| compound | symmetry | case | functional | surface energy σ [J/m²] |
|---|---|---|---|---|
| FePtPdNi (11-20) surface | R3m, #160 | 4.0 Å thick film | r2SCAN | 2.0 |